{"formula": "Hf2FeCo", "sg": "P4/mmm", "xc": "rMS-RPBEl", "computed energy gap [eV]": 0.00}
{"formula": "monoclinic benzene (C6H6)", "sg": "P21/c, no. 14", "xc": "LDA", "computed energy gap [eV]": 3.98}
{"formula": "BaMg2Si2O7", "sg": "C2/c, no. 15", "case": "ε_biax = +4.5% in the (001) plane, all other strains zero", "xc": "PBEsol", "computed energy gap [eV]": 4.11}
{"formula": "potassium scandium sulfide (KScS2)", "sg": "C2, no. 5", "case": "keeping the KAlS2 lattice", "xc": "r2SCAN0", "computed energy gap [eV]": 4.12}
{"formula": "In7PAs2Sb4", "sg": "R3m", "xc": "PBEsol", "computed energy gap [eV]": 0.00}
{"formula": "VMo2NbO8", "sg": "P2/m", "case": "+1% biaxial strain in the (100) plane, other dimensions held", "xc": "PBEsol", "computed energy gap [eV]": 0.00}
{"formula": "GeS", "sg": "Amm2, no. 38", "case": "keeping the SnS lattice", "xc": "HSE06", "computed energy gap [eV]": 0.29, "experiment": "unstrained GeS (orthorhombic, Pnma): band gap = 1.8 eV"}
{"formula": "SnSi5", "sg": "P2/c", "case": "on the lattice of GeSi5", "xc": "HSE06", "computed energy gap [eV]": 0.64}
{"formula": "vanadium nickel silicide (VNiSi)", "sg": "P63/mmc, no. 194", "xc": "r²SCAN", "computed energy gap [eV]": 0.00}
{"formula": "bismuth aluminum fluoride (BiAlF6)", "sg": "R-3, no. 148", "xc": "HSE06", "computed energy gap [eV]": 7.09}
{"formula": "palladium lead phosphide (Pd5PbP)", "sg": "P4/mmm, no. 123", "xc": "WC", "computed energy gap [eV]": 0.00}
{"formula": "zinc tin antimonide (ZnSnSb2)", "sg": "I-42d, no. 122", "case": "[100] axis strained uniaxially by +1.5%", "xc": "LDA", "computed energy gap [eV]": 0.00, "experiment": "unstrained ZnSnSb2 (chalcopyrite, I-42d): band gap = 0.4 eV (298 K)"}